Calculated properties

cobalt [#194], randomly distributed substitutional Si on Co sites, 3.1 per 100 lattice sites, begun with parallel moments by PBEsol => typical Si–Si NN distance 3.71 Å, typical interatomic distance from silicon to the closest cobalt atom 2.44 Å, typical Co–Co NN distance 2.42 Å
tantalum nitride [#225], randomly distributed substitutional Si on Ta sites, 5.8 per 100 lattice sites, or 12% of the Ta sites by PBEsol (remark: the perfect host distorts too; many defects may have changed form on relaxing) => typical Si–Si NN distance 2.87 Å, typical interatomic distance from silicon to the closest tantalum atom 2.91 Å, typical interatomic distance from silicon to the closest nitrogen atom 1.77 Å, typical Ta–Ta NN distance 2.84 Å, typical interatomic distance from tantalum to the closest nitrogen atom 2.16 Å, typical N–N NN distance 2.76 Å